DFT results

r²SCAN run on orthorhombic ZnCdHfO4 (zinc cadmium hafnium oxide) (space group Amm2) finished: highest zone-centre vibration of the computed cell = 728.2 cm⁻¹
PET-MAD-S 1.6 (machine-learned potential) run on tetragonal ZnSe (zinc selenide) (space group P42/mnm) finished: highest zone-centre vibration of the computed cell = 227.2 cm⁻¹
LDA run on SnSi3Ge4 (space group P-43m) finished: highest zone-centre vibration of the computed cell = 388.0 cm⁻¹, energy of mixing from SiGe and SnGe in the F-43m structure = 35.30 meV/atom
GGA-PBEsol run on tetragonal SrCaMnSeO6 (space group I-4) (remark: not the ground state) finished: highest zone-centre vibration of the computed cell = 632.5 cm⁻¹, largest spin moment on one atom = 2.547 μB
HSE06 run on Zr2VMn (space group R-3m) (remark: doubtful: the cells may be in different spin or electronic states, so their differences needn't come from the stated change) finished: highest zone-centre vibration of the computed cell = 214.5 cm⁻¹
r²SCAN run on triclinic TaNb3As4P4 (space group P1) finished: highest zone-centre vibration of the computed cell = 373.5 cm⁻¹, energy of mixing from NbAsP and TaAsP in the C2/m structure = -0.338 meV/atom
HSE06 run on orthorhombic Li2MgBr3Cl (space group Amm2) finished: highest zone-centre vibration of the computed cell = 343.6 cm⁻¹, energy of mixing from Li2MgBr4 and Li2MgCl4 in the Cmmm structure = 5.043 meV/atom
r²SCAN run on Ni5AuAg2 (space group Fmm2) (remark: doubtful) finished: highest zone-centre vibration of the computed cell = 255.1 cm⁻¹, energy of mixing from Au3Ag and Ni3Ag in the Pmm2 structure = 23.29 meV/atom
r2SCAN+D3(BJ) run on triclinic As2OSeS (space group P1) finished: highest zone-centre vibration of the computed cell = 738.4 cm⁻¹
r²SCAN run on monoclinic LaTaO4 (lanthanum tantalum oxide) (space group C2/c) finished: highest zone-centre vibration of the computed cell = 802.9 cm⁻¹
HISS run on CaLaPS (space group R3m) finished: highest zone-centre vibration of the computed cell = 285.1 cm⁻¹
r2SCAN+D3(BJ)-ATM run on SrTiO3 (space group R-3) finished: highest zone-centre vibration of the computed cell = 706.3 cm⁻¹
GGA-PBEsol run on orthorhombic BaBiO2I (space group Cmcm) finished: highest zone-centre vibration of the computed cell = 512.6 cm⁻¹
GGA-PBEsol run on triclinic Sr5Ca3Ru2N8 (strontium calcium ruthenium nitride) (space group P1) (remark: doubtful: differences from other cells or methods may come from unequal k-meshes, smearings or other settings) finished: highest zone-centre vibration of the computed cell = 685.0 cm⁻¹
PET-OMat-S (machine-learned potential) run on HfTi2C2 (space group Immm) finished: highest zone-centre vibration of the computed cell = 626.6 cm⁻¹
r²SCAN run on monoclinic Cs2KInBr2Cl2 (space group P2/m) finished: highest zone-centre vibration of the computed cell = 128.0 cm⁻¹
HSE06 run on monoclinic SiSn (space group C2/c) finished: highest zone-centre vibration of the computed cell = 482.8 cm⁻¹
GGA-PBEsol run on orthorhombic Li2MgCdBiSb (space group Pmm2) finished: highest zone-centre vibration of the computed cell = 309.4 cm⁻¹, energy of mixing from Li2MgCdBi2 and Li2MgCdSb2 in the P-4m2 structure = 2.695 meV/atom
GGA-PBEsol run on triclinic ZnSbP (space group P1) finished: highest zone-centre vibration of the computed cell = 409.2 cm⁻¹
GGA-PBEsol run on trigonal TlInS (thallium indium sulfide) (space group P3m1) finished: highest zone-centre vibration of the computed cell = 212.0 cm⁻¹, energy of mixing from In2S and Tl2S in the P-3m1 structure = -9.040 meV/atom
HISS run on monoclinic Rh2Bi2SeS (space group P21) finished: highest zone-centre vibration of the computed cell = 324.8 cm⁻¹, energy of mixing from RhBiSe and RhBiS in the P213 structure = 9.217 meV/atom
PET-OMAD-S (machine-learned potential) run on orthorhombic La3GeS2 (space group Immm) finished: highest zone-centre vibration of the computed cell = 237.5 cm⁻¹
SevenNet-l3i5 (machine-learned potential) run on Zr3Sn (space group Pm-3m) finished: highest zone-centre vibration of the computed cell = 145.1 cm⁻¹
MACE-MPA-0 (machine-learned potential) run on tetragonal Ba6InGaO10 (barium indium gallium oxide) (space group I-42m) finished: highest zone-centre vibration of the computed cell = 566.3 cm⁻¹